First-principles data

With PBE, we obtain for ordered Hf0.75Ti0.25O2 (I-42m) (remark: doubtful: it includes the strain energy of another functional's geometry) an energy of mixing ΔE_mix (reference states: HfO2 and TiO2, both in space group P42/nmc) of -33.56 meV/atom.

With PBEsol, we obtain for HfTiO4 (I41/a) (remark: doubtful: the cell and its end members may not have kept one structure) an energy of mixing ΔE_mix (reference states: HfO2 and TiO2, both in space group P42/nmc) of -54.56 meV/atom.